According to r2SCAN-D4/SMD//B3LYP-D4, aqueous-phase scission of the zirconium–oxygen bond in Zr(OH)3-OZr(OH)3 (a molecular model for ZrO2) by the F⁻ ion (no further explicit waters, etchant at 1 mol/L, a path on which the metal first binds the new group) (remark: this method missed its lab check; the metal has fewer neighbors than in many solids, so may react far more easily than its film; the metal may hold too few waters; with so few waters the barrier may be far off; ωB97M-V's barriers on metals are below measured ones; forms with a further bridge, which can be much lower, were left out) has a Gibbs energy of activation at 25 °C taken as the largest increase from the reactants or any preceding minimum of 86.8 kJ mol⁻¹ and a log₁₀(k_TST/s⁻¹) per bond (25 °C, [etchant] = 1 M) of -2.4.

At the LC-ωPBE-D3(BJ)/SMD//B3LYP-D4 level, the aqueous cleavage of the Si-N bond of Si(NHSiH3)2F-NHSiH3 (a cluster model of silicon nitride) by H3PO4 with H3O⁺ (3 further explicit waters, etchant at 1 mol/L, its parts already together, associative path) (remark: this method missed its lab check; ωB97M-V's Si-N barriers are far below those from measured etch rates) shows a Gibbs energy of activation at 25 °C taken as the largest increase from the reactants or any preceding minimum of 27.0 kJ mol⁻¹ and a lg(k/s⁻¹) per bond from Eyring theory at 25 °C and c(preassociated etchant) = 1 mol/L of 8.1.

At the ωB97M-V/C-PCM//B3LYP-D4 level, the aqueous GeH2(SiH3)-SiH3 + HF2⁻ reaction (Ge–Si cleavage, SiGe cluster model) (1 further explicit water, etchant at 1 mol/L, direct path with no adduct) (remark: this method missed its lab check; with so few waters the barrier may be far off; ωB97M-V's barriers for Ge and SiGe are far above those from measured etch rates) shows a Gibbs energy of activation at 25 °C taken as the largest increase from the reactants or any preceding minimum of 159.7 kJ mol⁻¹ and a log₁₀(k_TST/s⁻¹) per bond (25 °C, [etchant] = 1 M) of -15.2.

At the r2SCAN-D4/SMD//B3LYP-D4 level, the aqueous cleavage of the Si-O bond of Si(OH)3-OB(OH)3⁻ (a cluster model of borosilicate glass) by HF with HCl (3 further explicit waters, etchant at 1 mol/L, its parts already together, associative path) (remark: this method missed its lab check) shows a Gibbs energy of activation at 25 °C taken as the largest increase from the reactants or any preceding minimum of 45.0 kJ mol⁻¹ and a lg(k/s⁻¹) per bond from Eyring theory at 25 °C and c(preassociated etchant) = 1 mol/L of 4.9.

At the ωB97M-V/SMD//B3LYP-D4 level, hydrolytic Si–N scission mediated by aqueous NH3 in a Si(OH)2F-NHSiH3 cluster representing silicon nitride (plus 3 explicit H2O, etchant conc. 1 M, proceeding associatively) (remark: this method missed its lab check; ωB97M-V's Si-N barriers are far below those from measured etch rates) shows a Gibbs energy of activation at 25 °C taken as the largest increase from the reactants or any preceding minimum of 36.4 kJ mol⁻¹, a log₁₀(k_TST/s⁻¹) per bond (25 °C, [etchant] = 1 M) of 6.4 and a log10 of the bimolecular Eyring rate constant per bond (L mol⁻¹ s⁻¹, 25 °C, dilute limit) of 6.4.

According to r2SCAN-D4/SMD//B3LYP-D4, the cleavage of the Si–O bond by H3PO4 in water for the Si(OSiH3)F2-OSiH3 cluster model of SiO2 (plus 2 explicit H2O, etchant conc. 1 M, proceeding associatively) (remark: this method missed its lab check) has a Gibbs energy of activation at 25 °C taken as the largest increase from the reactants or any preceding minimum of 60.8 kJ mol⁻¹ and a log₁₀(k_TST/s⁻¹) per bond (25 °C, [etchant] = 1 M) of 2.1.

At the PBE0-D3(BJ)/SMD//B3LYP-D4 level, the reaction SiF3-SiH2SiH3 + HF2⁻ (Si-Si cleavage, aqueous, Si cluster model) (with 3 extra explicit water molecules and 1 M etchant, via an associative route other than the lowest route identified) (remark: this method missed its lab check; rough, as a constrained structure stands in for a saddle) shows a Gibbs energy of activation at 25 °C taken as the largest increase from the reactants or any preceding minimum of 61.0 kJ mol⁻¹.

At the ωB97M-V/SMD//B3LYP-D4 level, Si(SiH3)3-Br + OH⁻ (Si-Br cleavage in water, cluster model of halogen-etched Si) (1 further explicit water, etchant at 1 mol/L, direct path with no adduct) (remark: this method missed its lab check; rough, as its top isn't a saddle; with so few waters the barrier may be far off) shows a Gibbs energy of activation at 25 °C taken as the largest increase from the reactants or any preceding minimum of 28.7 kJ mol⁻¹ and a log₁₀(k_TST/s⁻¹) per bond (25 °C, [etchant] = 1 M) of 7.8.

At the ωB97M-V/SMD//B3LYP-D4 level, H2PO4⁻ attack on Si(OH)F2-OH in aqueous solution with Si–O bond cleavage (plus 3 explicit H2O, etchant conc. 1 M, proceeding associatively) (remark: this method missed its lab check) shows a Gibbs energy of activation at 25 °C taken as the largest increase from the reactants or any preceding minimum of 37.0 kJ mol⁻¹, a log₁₀(k_TST/s⁻¹) per bond (25 °C, [etchant] = 1 M) of 6.3 and a log10 of the bimolecular Eyring rate constant per bond (L mol⁻¹ s⁻¹, 25 °C, dilute limit) of 8.1.

According to r2SCAN-D4/SMD//B3LYP-D4, aqueous-phase scission of the tungsten–oxygen bond in WO2(OH)-OWO2OH (a molecular model for WO3) by the F⁻ ion (4 additional explicit waters, etchant concentration 1 mol/L, via initial coordination of the entering group to the metal) (remark: this method missed its lab check; the metal has fewer neighbors than in many solids, so may react far more easily than its film; the metal may hold too few waters; ωB97M-V's barriers on metals are below measured ones; forms with a further bridge, which can be much lower, were left out) has a Gibbs energy of activation at 25 °C taken as the largest increase from the reactants or any preceding minimum of 39.6 kJ mol⁻¹ and a log₁₀(k_TST/s⁻¹) per bond (25 °C, [etchant] = 1 M) of 5.9.

At the r2SCAN-D4/SMD//B3LYP-D4 level, acid-assisted Si–H hydrolysis of SiF3-H in water (acid: H3O⁺) (plus 3 explicit H2O, etchant conc. 1 M, proceeding associatively) (remark: this method missed its lab check; probably too high, as the hydronium must stay beside the bond) shows a Gibbs energy of activation at 25 °C taken as the largest increase from the reactants or any preceding minimum of 88.3 kJ mol⁻¹ and a log₁₀(k_TST/s⁻¹) per bond (25 °C, [etchant] = 1 M) of -2.7.

According to ωB97M-V/SMD//B3LYP-D4, the cleavage of the Si–O bond by HF in water for the Si(OH)F2-OSiH3 cluster model of SiO2 (no additional explicit waters, 1 M etchant, associative alternative to the lowest path found) (remark: this method missed its lab check) has a Gibbs energy of activation at 25 °C taken as the largest increase from the reactants or any preceding minimum of 100.3 kJ mol⁻¹.

According to ωB97M-V/SMD//B3LYP-D4, the aqueous cleavage of the Si-Si bond of SiF3-SiH2CH3 (a cluster model of carbon-doped silicon) by OH⁻ (3 further explicit waters, etchant at 1 mol/L, associative path) (remark: this method missed its lab check) has a Gibbs energy of activation at 25 °C taken as the largest increase from the reactants or any preceding minimum of 96.3 kJ mol⁻¹ and a log₁₀(k_TST/s⁻¹) per bond (25 °C, [etchant] = 1 M) of -4.1.

According to ωB97M-V/SMD//B3LYP-D4, the aqueous cleavage of the B-N bond of B(NH2)2-NHB(NH2)2 (a cluster model of boron nitride) by water (helped by H3PO4) (3 further explicit waters, etchant at 1 mol/L, an alternative to the lowest path found, associative path) (remark: this method missed its lab check) has a Gibbs energy of activation at 25 °C taken as the largest increase from the reactants or any preceding minimum of 70.5 kJ mol⁻¹.

At the ωB97M-V/SMD//B3LYP-D4 level, the aqueous-phase reaction of F⁻ with SiH2(SiH3)-SiH3 (Si cluster model) that breaks the Si-Si bond (plus 4 explicit H2O, etchant conc. 1 M, proceeding associatively) (remark: this method missed its lab check) shows a Gibbs energy of activation at 25 °C taken as the largest increase from the reactants or any preceding minimum of 102.8 kJ mol⁻¹, a log₁₀(k_TST/s⁻¹) per bond (25 °C, [etchant] = 1 M) of -5.2 and a log10 of the bimolecular Eyring rate constant per bond (L mol⁻¹ s⁻¹, 25 °C, dilute limit) of -5.2.

According to r2SCAN-D4/SMD//B3LYP-D4, neutral aqueous hydrolysis of Si(OH)2F–OSi(OH)3 (a cluster mimicking SiO2) at the Si–O bond (in neat water with 4 additional explicit waters, associative route) (remark: this method missed its lab check) has a Gibbs energy of activation at 25 °C taken as the largest increase from the reactants or any preceding minimum of 50.6 kJ mol⁻¹ and a common logarithm of the transition-state theory (TST) rate per bond per second in pure water at 25 °C of 3.9.